cubic nickel (Fm-3m) (in shear on (110) along [001], other stresses relaxed) was studied in DFT (PBEsol) (remark: past the first instability in PBEsol), where its shear force per unit deformed area at 17.5% shear strain equals 23.1 GPa, its shear force per unit deformed area at 21% shear strain equals 26.4 GPa, its shear force per unit deformed area at 24.5% shear strain equals 29.0 GPa, its shear force per unit deformed area at 28% shear strain equals 30.8 GPa, its shear force per unit deformed area at 30% shear strain equals 31.0 GPa and its shear force per unit deformed area at 31.5% shear strain equals 30.9 GPa. The reaction (O)2BCl* + H2O → (O)2B(OH)* + HCl (co-reactant's ligand exchange; following O-H* + BCl3 → O-BCl2* + HCl and then O-H* + O-BCl2* → (O)2BCl* + HCl; the grafted B is bonded to two O of the surface) on a-SiO2 surface with an areal OH density of 4.1 × 10¹⁴ cm⁻² (1.45 nm² cell) was studied in HSE06-D3(BJ)//r2SCAN+rVV10 (remark: one patch of a glass that a learned potential made), where its computed pre-reaction bandgap of the thin slab with surface states included equals 7.32 eV, its E_HOMO (slab, vs. vacuum, before reaction) equals -9.26 eV, its vacuum-referenced LUMO level of the slab prior to the reaction equals -1.94 eV, its computed thin-slab band gap with surface states for the activated complex equals 6.32 eV, its computed E_gap (thin slab, incl. surface states, after reaction, any gas product removed) equals 7.48 eV and its highest occupied level of the slab relative to the vacuum level after the reaction and removal of any gaseous product equals -8.94 eV. A surface Al atom (bonded to 3 O, and to O of the adsorbate; 0.2 Å above the adsorbate-free surface's top heavy atom; one of 3 alike) beside intact adsorbed dicobalt hexacarbonyl tert-butylacetylene on pristine (0001) facet of α-phase Al2O3 (coverage 0.73 per nm²) was studied in PBEsol ΔSCF on r2SCAN+rVV10 geometries (remark: its lab check passed, but had no case like this; a bond of the surface opens), where its binding energy offset of the aluminum 2p3/2 photoemission peak from the substrate's own peak equals 0.27 eV. An O atom (neighbours Ga at 1.89 Å (which has 4 O), In at 2.25 Å (5 O), In at 2.29 Å (5 O), In at 2.36 Å (5 O); 2.66 Å from the defect) at an O vacancy (charge +2; the missing O was bonded to 1 In, 1 Ga and 1 Zn; nearest metals In at 2.2 Å, Zn at 2.7 Å, Ga at 2.8 Å, Zn at 3.0 Å and Zn at 3.2 Å) in low-density amorphous structure of InGaZnO4 at 5.24 grams per cubic centimetre (1 eV broadening, energy scale calibrated to ZnO's measured peak) was studied in LAK with a full core hole on r2SCAN geometries (remark: such values missed their lab check; a learned potential made the glass), where its rising-edge energy at 0.25 Mb in the O K-edge absorption spectrum equals 531.15 eV, its center of mass of the O K-edge XAS spectrum between 528 and 548 eV equals 538.38 eV, its O K-edge XANES peak energy (peak 1 of 4) equals 532.1 eV, its E_peak (O K-edge XAS, 2nd of 4 peaks) equals 536.1 eV, its O K-edge absorption peak energy (3rd of 4 peaks) equals 539.7 eV and its O K-edge XANES peak energy (peak 4 of 4) equals 543.2 eV. Within r2SCAN+rVV10, the band of the symmetric N-H stretch of NH2 bonded to two Hf (one mode per cell) at the reacting site before the step N-H* + SiMe3(NMe2) → N-SiMe3* + HNMe2 on aminated monoclinic HfO2(001) with surface densities of 3.8 bridging NH2/nm² and 3.8 bridging OH/nm² (1.1 nm² cell) is found to have an average length of the stretching bonds of 1.014 angstrom and a Cartesian spring constant between the bonded atoms along the internuclear axis of 40.9 eV/Å². Within DD-PBE0 on HSE06 geometries, a Ga-for-Si substitution complexed with a native C interstitial (Ga_Si–C_i) in 4H-carborundum (P63mc) (4H polytype, charge 0, spin 1/2, on the quasi-cubic site of Si, about Cs symmetry, nucleus: C with 4 Si at 1.88 to 1.91 Å, 2.72 Å from the atom with the most spin, mean of 2 alike) is found to have an A_iso(¹³C) of 47.4 MHz, a dipolar ¹³C hyperfine coupling constant T (A∥ = a_iso + 2T) of 4.39 MHz and a spin density integrated over the atom's Voronoi cell of 0.046 electrons. Within HSE06 on r2SCAN geometries, Se dopant at an Ge lattice site, 1/2⟨110⟩{001} Lomer edge dislocation, in cubic germanium (Fd-3m) (Burgers vector 1/2⟨110⟩, line along ⟨110⟩, glide plane (001), core structure: 5/7 ring, one defect per 16.1 Å of line) (remark: not checked against measurements; an electronic state is unsure; the crystal between the cell's cores is strongly sheared) is found to have a ground-state charge of the core-segregated defect, Fermi level 12% of the gap above the valence band edge of 2 e, a thermodynamically stable defect charge state in bulk, EF at 12% of the band gap above the VBM of 2 e, a Fermi level above the bulk VBM at which the defect in the bulk changes between charge states +2 and +1 of 0.35 eV and a Fermi level above the bulk VBM at which the defect in the bulk changes between charge states +1 and 0 of 0.64 eV. the clean monoclinic WO3(001) surface (1.08 nm² cell) was studied in r2SCAN+rVV10, where its E_VBM − E_vac for the upper half of the slab equals -8.25 eV and its conduction band minimum of the slab's upper half relative to vacuum equals -6.83 eV.